[r²SCAN+U+rVV10] VK2Cl6 (space group Immm): computed band gap = 0.88 eV
[HSE06] C2H5O6P (space group P21/c): computed band gap = 7.08 eV